First-principles data

(010) Al$_{3}$PAsSb surface (space group No. 8), 6.1 Å film
functional: LDA
remark: doubtful: it includes the strain energy of another functional's geometry
E$_{surf}$: 0.89 J m⁻²

(100) ZrCuSi$_{2}$ surface (space group No. 129), 5.5 Å film
functional: PET-OMat-S (machine-learned potential)
E$_{surf}$: 1.82 J m⁻²

(010) PdAuSn$_{8}$ surface (space group No. 21), 11.6 Å film
functional: GGA-PBEsol
E$_{surf}$: 0.45 J m⁻²

Ag (space group R-3m), (0001) surface, 7.1 Å film
functional: r²SCAN
E$_{surf}$: 0.88 J m⁻²
observed: Ag (Fm-3m): mean surface energy = 1.14 J/m² (crystal-vapour)

ScCoSi (space group Pnma), (010) surface, 4.0 Å film
functional: r²SCAN
remark: doubtful: it includes the strain energy of another functional's geometry
E$_{surf}$: 2.10 J m⁻²

wurtzite GaAs (space group P63mc), (10-10) surface, 10.4 Å film
functional: PBE+D3(BJ)
remark: doubtful: it includes the strain energy of another functional's geometry
E$_{surf}$: 0.72 J m⁻²
observed: GaAs (F-43m): surface energy = 0.87 J/m² ((110) face, fracture energy, fracture experiments)

Pt2CdSn (space group P-6m2), (11-20) surface, 8.3 Å film
functional: r²SCAN
remark: doubtful: it includes the strain energy of another functional's geometry
E$_{surf}$: 1.06 J m⁻²

(100) Cs$_{2}$CuNbSe$_{4}$ surface (space group No. 70), 4.3 Å film
functional: SevenNet-l3i5+D3(BJ) (machine-learned potential)
E$_{surf}$: 0.77 J m⁻²

(001) Ni$_{3}$Sn$_{2}$Sb$_{2}$ surface (space group No. 12), 15.1 Å film
functional: vdW-DF-cx
remark: doubtful: it includes the strain energy of another functional's geometry
E$_{surf}$: 1.08 J m⁻²

vanadium disilicide (VSi$_{2}$) (space group No. 70), (001) slab, 10.4 Å film
functional: PET-OMAD-S (machine-learned potential)
E$_{surf}$: 2.18 J m⁻²

Cd2V2O7 (space group C2/m), (110) surface, 5.4 Å film
functional: GGA-PBEsol
E$_{surf}$: 0.48 J m⁻²

ZrSiO4 (space group I-4m2), (100) surface, 5.6 Å film
functional: GGA-PBE
E$_{surf}$: 0.59 J m⁻²

(110) V$_{2}$CN surface (space group No. 123), 4.1 Å film
functional: LDA
E$_{surf}$: 1.73 J m⁻²

(100) Ag$_{2}$CuAl surface (space group No. 119), 5.7 Å film
functional: PET-OMat-S (machine-learned potential)
E$_{surf}$: 1.09 J m⁻²

(0001) D019 Ti$_{3}$Ga surface (space group No. 194), 20.7 Å film
functional: GGA-PBEsol
E$_{surf}$: 2.17 J m⁻²

(100) orthorhombic MnCoSi surface (space group No. 62), 5.7 Å film
functional: GGA-PBE
E$_{surf}$: 2.15 J m⁻²

(11-20) Si$_{3}$CGe$_{2}$ surface (space group No. 156), 3.6 Å film
functional: GGA-PBEsol
E$_{surf}$: 0.60 J m⁻²

Sr2CuO4 (space group I4/mmm), (001) surface, 12.1 Å film
functional: MACE-MPA-0 (machine-learned potential)
E$_{surf}$: 0.50 J m⁻²

(100) LiFeP surface (space group No. 129), 7.3 Å film
functional: GGA-PBEsol
remark: doubtful
E$_{surf}$: 1.86 J m⁻²

(10-10) TiTaN$_{2}$ surface (space group No. 164), 5.1 Å film
functional: GGA-PBEsol
remark: doubtful: it includes the strain energy of another functional's geometry
E$_{surf}$: 2.08 J m⁻²

(001) alpha-molybdenum disilicide surface (space group No. 139), 15.7 Å film
functional: GGA-PBE
remark: doubtful: it includes the strain energy of another functional's geometry
E$_{surf}$: 2.33 J m⁻²

In3NAsSb (space group P3m1), (11-20) surface, 8.3 Å film
functional: GGA-PBEsol
remark: doubtful: it includes the strain energy of another functional's geometry
E$_{surf}$: 0.23 J m⁻²

(11-20) TaWN$_{2}$ surface (space group No. 187), 8.7 Å film
functional: vdW-DF-cx
remark: doubtful: it includes the strain energy of another functional's geometry
E$_{surf}$: 2.67 J m⁻²

KMnS2 (space group C2/c), (001) surface, 7.3 Å film
functional: GGA-PBE
E$_{surf}$: 0.53 J m⁻²